DFT results

Calculations on La$_{2}$O$_{12}$SmV$_{3}$ (space group I4$_{1}$/amd) with a learned potential, quasi-harmonic to first order, on a structure that the potential relaxed and DFT didn't yield a mean linear thermal expansion at 300 K by a learned potential of 2.6 10⁻⁶/K, a mean linear thermal expansion from 300 to 1000 K by a learned potential of 3.4 10⁻⁶/K, a mean Grüneisen parameter at 300 K by a learned potential of 0.43, a thermal pressure coefficient at 300 K by a learned potential of 0.92 MPa/K, a thermal expansion along a at 300 K by a learned potential of 0.6 10⁻⁶/K and a thermal expansion along b at 300 K by a learned potential of 0.6 10⁻⁶/K. Calculations on NaB3O5 (space group P21) with a learned potential, quasi-harmonic to first order, on a structure that the potential relaxed and DFT didn't yield a mean linear thermal expansion at 300 K by a learned potential of 9.8 10⁻⁶/K, a mean linear thermal expansion from 300 to 1000 K by a learned potential of 11.5 10⁻⁶/K, a mean Grüneisen parameter at 300 K by a learned potential of 0.79 and a thermal pressure coefficient at 300 K by a learned potential of 1.79 MPa/K.